[rev-vdW-DF2] adsorbed cyclo-C(CHCH)CHCHCHCH on the (101̄1) surface of ruthenium: minimum bond length from adsorbed-species carbon to surface ruthenium = 2.05 angstrom, maximum C-C bond length within the adsorbate = 1.48 angstrom